| crystal | system | functional | remark | NQCC C_Q for ¹⁷O [MHz] | asymmetry parameter of the nuclear quadrupole interaction |
|---|---|---|---|---|---|
| amorphous InGaZnO4 (cooled at 3 K/ps) | O atom (bonded to 2 Ga and 1 Zn at 1.83 to 1.88 Å), defect-free, quenched sample 8 | r2SCAN meta-GGA | such values missed their lab check; a learned potential made the glass | 5.61 | 0.52 |